First-principles data

## orthorhombic SiCAs2 (Pmn2_1, No. 31)
r2SCAN+D3(BJ) results
remark: doubtful: the result may have an error that comes from the set-up or the analysis
mean first-shell distance at the As site: 2.156 Å

## monoclinic FePtAs6 (C2/m, No. 12)
DFT (r2SCAN) results
mean first-shell distance at the As site: 2.468 Å

## monoclinic CaAs4 (P2_1/c, No. 14)
DFT (r2SCAN) results
mean first-shell distance at the As site: 2.440 Å